| formula | symmetry | system | functional | d_max from Sb to its first coordination shell [angstrom] | avg. transverse strain ε_T [%] |
|---|---|---|---|---|---|
| Au₄In₇Sb | Amm2, #38 | ε_[010] = +1.5%, uniaxial | GGA-PBEsol | 2.870 | -0.517 |